amorphous GeSe, reaction Ge-Ge + H2S → Ge-SH + H-Ge of one molecule with one Ge-Ge bond, at one 2.59 Å bond picked for a low transition state, with the attacked Ge bonded to 3 Se and 1 Ge, and the leaving Ge to 2 Se and 2 Ge at angles of 95°, 100° and 168° to the bond / PBE0-D3(BJ) on r2SCAN+rVV10 geometries (remark: barely checked against measurements; a learned potential made the glass; other bonds change too; probably about 0.2 eV too low, to judge by coupled cluster on molecules; a higher saddle may lie on the way) / relative TS energy ΔETS (w.r.t. the gas-phase reactant and guest-free glass) 0.91 eV / activation energy relative to the molecule's lowest-energy state next to the bond 0.96 eV
clean Ta(110) surface, surface Ta atom (bonded to 10 Ta, and to Ti of the adsorbate; level with the adsorbate-free surface's top heavy atom) beside the adsorbed product of the step Ti(NMe2)4 → Ti(NMe2)3* + NMe2*, adsorbed at a surface density of 0.81 × 10¹⁴ per cm² / PBEsol ΔSCF on r2SCAN+rVV10 geometries (remark: its lab check passed, but had no case like this; the product may have lower forms) / Ta 4f7/2 BE (vs. EF, one-point calibration to experiment) 21.75 eV / XPS chemical shift of Ta 4f7/2 from the substrate component 0.18 eV
reaction Ru(CH2CHCH2)2(cod)* → Ru(CH2CHCH2)2* + cod* on Ru(0001) precovered with 1.9 CH2CHCH2 per nm², 1.59 nm² cell, cod: 1,5-cyclooctadiene / RPBE//rev-vdW-DF2 (remark: DFT didn't follow the whole path; the saddle is mainly another motion than the bond's breaking; the clean surface's value is doubtful) / coverage-induced shift of the transition-state energy from its clean-surface value, both relative to the gas phase 1.03 eV
hydroxylated m-HfO₂(1̄11), OH_t = 2.3 nm⁻² and OH_br = 2.3 nm⁻² (t = terminal, br = bridging), reaction O-SiH2(NEt2)* + H2O → O-SiH2(OH)* + HNEt2 (co-reactant's ligand exchange; following O-H* + SiH2(NEt2)2 → O-SiH2(NEt2)* + HNEt2; the grafted Si is bonded to one O of the surface), in-plane supercell area 1.31 nm² / HSE06-D3(BJ)//r2SCAN+rVV10 (remark: not checked against measurements) / adsorption energy before reaction (negative if bound) -1.36 eV / energy of the separated products relative to the separated reactants -0.33 eV / best-site reaction energy including product desorption, from separated reactants to separated products (best of the sites found) -0.62 eV
additional F atom in a-W₃₆Si₁₄N₅₀, in one cell, at the highest saddle of the easiest endless path, with nearby atoms W 2.11, N 2.20, N 2.25, W 2.29, N 2.30, W 2.48 Å away, without zero-point energy / RPBE on rescaled r2SCAN geometries (remark: not checked against measurements; the glass itself settled at a site, which makes this unsure; a most stable site has a host atom moved to another place, and a lower one may have been missed; an unconverged hop may be higher; for H in metallic glasses such barriers are mostly above the measured ones; a learned potential made the glass) / activation energy for diffusion Qd 3.65 eV
F-adsorbed Nb(110) (θ = 13.0 F/nm², initially adsorbate-free surface), reaction HF(g) → F(surface) + 1/2 H2(g), 0.92 nm² slab cell / RPBE//r2SCAN+rVV10 (remark: r2SCAN+rVV10 missed its lab check) / mean differential reaction energy over the range from zero to this coverage -1.65 eV
one Cs atom on free-standing monolayer 1T-TiS2 with one S vacancy in the upper face / RPBE on r2SCAN+rVV10 geometries (remark: the same calculation in r2SCAN+rVV10 missed its lab check) / binding energy at the most stable site, relative to the free atom (positive = bound) 2.90 eV / relative energy of the permeation transition state (reference: isolated atom) 3.08 eV / ΔE at the most stable site, relative to an adatom on the defect-free sheet 0.12 eV / energy at the through-sheet saddle point with respect to an adatom on the defect-free sheet 6.10 eV
Ca at the Mo Σ3 (112) symmetric tilt GB with [11̄0] tilt axis (bcc), solute swapped for a Mo atom 1.4 Å from the plane of the boundary, one per 0.73 nm² of boundary area / r2SCAN meta-GGA (remark: this method missed its lab check) / segregation energy from substitutional solution in bulk molybdenum (negative when the solute is bound) -0.20 eV
Ir(CH2CHCH2)(CO)3 adsorbed on Ir(211) precovered with 2.2 CH2CHCH2 per nm², 1.82 nm² cell / rev-vdW-DF2 (remark: this method missed its lab check on clean surfaces; it may split as it lands; an adsorbed state may be short-lived) / coverage-induced change in adsorption energy from the clean surface (positive if weaker) 0.57 eV
O vacancy plus N close to the interface between amorphous Al₂O₃ and β-phase Ga₂O₃(2̄01), 0.7 angstroms inside the Al₂O₃ (amorphous) from interface 2 / HSE06 hybrid DFT (remark: one site in one model; this method missed its lab check) / isotropic part of the 14N hyperfine tensor at the atom with the largest spin, charge state +2 34.9 MHz
one B atom on a free-standing h-BN sheet one atomic layer thick with a hole made by removing one six-membered ring, its 6 edge atoms each bearing a single H / r2SCAN+rVV10 (remark: bonds of the sheet break open; a trap on the path costs more to leave; changing places with one of the sheet's atoms may be far easier) / zero-point correction to the barrier for crossing the sheet from where the species lands 0.01 eV
Cl_O in amorphous In-Zn oxide (In:Zn = 5:1), averaged across sites / HISS (remark: a learned potential made the glass; not checked against measurements; a lower hop is often missed; one hop doesn't show how mobile it is) / lowest barrier to a single site-to-site hop of Cl, q = +1 1.99 eV
β-silicon nitride, vacancy–C complex (Vac(N)–C(Si)), 3-fold Si-coordinated N site, mean distance 1.74 Å, total magnetic moment 0 μB for q = -1 and 1 μB for q = -2, metastable configuration for q = -2 / r2SCAN meta-GGA (remark: such energies were too low in their lab check) / vertical excitation energy from the defect level to the CBM, initial charge state -2 1.21 eV / vertical emission energy for radiative hole capture at charge state -2 3.78 eV
amorphous ternary oxide containing indium and gallium in a mole ratio of 1 to 2, O atom (neighbours Ga at 1.85 Å (which has 4 O), Ga at 1.98 Å (5 O), In at 2.13 Å (5 O); 3.13 Å from the defect) at an O vacancy (charge 0; the missing O was bonded to 4 In; nearest metals In at 1.9 Å, In at 2.1 Å, In at 2.2 Å, Ga at 3.3 Å and In at 3.6 Å), smeared by 1 eV, energy axis anchored to the peak position measured for ZnO / LAK with a full core hole on r2SCAN geometries (remark: not checked against measurements; a learned potential made the glass) / absolute height of the 1st of 4 peaks in the oxygen K-edge absorption spectrum 0.97 Mb / oxygen K-edge photoabsorption cross section at peak 2 of 4 1.00 Mb / O K-edge absorption cross section at the 3rd of 4 peaks 0.49 Mb / O K-edge absorption cross section at the 4th of 4 peaks 0.41 Mb
w-aluminum nitride, N–N complex (Nᵢ–Nᵢ), charge +1, spin 1/2, about C1 symmetry, nucleus: Al with 4 N at 1.87 to 1.88 Å, 2.76 Å from the atom with the most spin / HSE06 hybrid DFT (remark: the isotropic part lacks core polarization) / aluminum-27 A-tensor principal value closest to zero 25.7 MHz / aluminum-27 A-tensor principal value ranked second by magnitude 26.0 MHz / ²⁷Al principal hyperfine constant Aii (largest in magnitude) 34.1 MHz
bare, unpassivated (101) surface of the anatase polymorph of TiO₂, surface Ti atom (bonded to 5 O, and to Cl of the adsorbate; 0.7 Å below the adsorbate-free surface's top heavy atom) beside reacted SiH2Cl2 (split into ClH2Si (on O and Ti) and Cl (on Ti)), adsorbed at a surface density of 0.86 × 10¹⁴ per cm² / HSE06 ΔSCF on r2SCAN+rVV10 geometries (remark: its lab check passed, but had no case like this; other products may be lower; less sure, as electrons probably drifted into a level that the hole pulls down; less sure for a transition metal in a compound) / XPS chemical shift of Ti 2p3/2 from the substrate component 0.12 eV
diamond cubic silicon (space group Fd3̄m, cubic), S–S complex (S(Si)–S(Si)), overall spin moment 1 μB when the defect charge is +1, 0 μB when it is 0 / r2SCAN meta-GGA (remark: depends on the cell's size; such barriers missed their lab check, and real ones can be far lower) / electron capture barrier from Marcus theory (initial charge state +1) 0.16 eV
the reaction Ni(CH2CHCH2)2* → Ni(CH2CHCH2)(CH2CCH2)* + H* on Ni-terminated δ-Ni2Si(100) (axes b < a < c) precovered with 7.6 H per nm², 1.05 nm² cell / harmonic transition-state theory on rev-vdW-DF2 (remark: this method missed its lab check on clean surfaces' barriers; the layer rearranges into a higher form than its reference, and a lower one may exist; the barrier may be too low, as DFT didn't follow the whole path; may be too fast, as any rise to the separated fragments isn't counted) / log10 of the forward rate constant in s⁻¹ at 200 °C 3.7 / log10 of the forward rate constant in s⁻¹ at 300 °C 5.3 / log10 of the forward rate constant in s⁻¹ at 400 °C 6.5 / base-10 logarithm of the reaction probability per incident gas molecule at 300 °C, if not blocked by the layer 0.0
aqueous conversion of [Ba(OH)(H2O)7]⁺ (dodecahedral, singlet) to [Ba(OH)(H2O)5]⁺ (octahedral, singlet), reaction balanced with liquid water / LC-ωPBE-D3(BJ)/SMD//B3LYP-D4 with no outer waters (remark: not checked against measurements) / ΔG⦵ at 25 °C 6.8 kJ/mol
bare, unpassivated (100) TiN, surface Ti atom (bonded to 5 N, and to C of the adsorbate; 0.1 Å below the adsorbate-free surface's top heavy atom; one of 4 alike) beside intact adsorbed CoCp(CO)2, adsorbed at a surface density of 0.86 × 10¹⁴ per cm² / PBEsol ΔSCF on r2SCAN+rVV10 geometries (remark: its lab check passed, but had no case like this; partly dissociated, with a bond stretched by over 18%) / XPS chemical shift of Ti 2p3/2 from the substrate component 0.13 eV
reaction Co(iPr-amd)* + H* → Co* + HiPr-amd* on Co/Si-terminated CoSi2(110), HiPr-amd: N,N'-diisopropylacetamidine, iPr-amd: N,N'-diisopropylacetamidinate / RPBE//rev-vdW-DF2 (remark: this method puts whole depositions too far uphill) / reaction energy at infinite separation of the adsorbed species -0.08 eV
4H-silicon carbide, vanadium dopant on a Si site complexed with a Si-on-C antisite, 4H polytype, charge +3, on the C site with 4 Si at 1.88 to 1.90 Å, atom: Si with 3 C at 1.83 to 1.94 Å and 1 V at 2.33 Å, 2.0 Å from the defect / PBEsol ΔSCF on r2SCAN geometries (remark: such values missed their lab check; the frozen core may make Si's shifts 10 to 20% too large) / silicon 2p core-electron binding energy minus its value at the same site in the defect-free lattice 0.77 eV / Si 2p BE shift referenced to the mean over Si sites in the pristine host 0.74 eV
In-Ga-Zn oxide (amorphous, 2:1:3 metal atomic ratio), O atom (bonded to 2 In and 1 Zn at 1.94 to 2.17 Å), melt-quench model no. 4, without defects / HSE06 on r2SCAN geometries (remark: such values missed their lab check; a learned potential made the glass) / NQCC C_Q for ¹⁷O 3.43 MHz
m-zirconium dioxide, Y–Y complex (Y(Zr)–Y(Zr)), charge -1, spin 1/2, about C1 symmetry, nucleus: O with 2 Zr at 2.00 to 2.10 Å and 1 Y at 2.18 Å, 2.86 Å from the atom with the most spin / HSE06 hybrid DFT (remark: this charge is never the stable one) / Fermi contact hyperfine coupling a_iso of ¹⁷O -3.77 MHz / axial component of the ¹⁷O hyperfine tensor, (A∥ − A_iso)/2 -3.71 MHz / ¹⁷O quadrupole coupling constant 1.20 MHz / EFG asymmetry parameter η 0.24 / local spin population from Voronoi analysis 0.020 electrons / integrated s spin density inside the atomic PAW sphere 0.001 electrons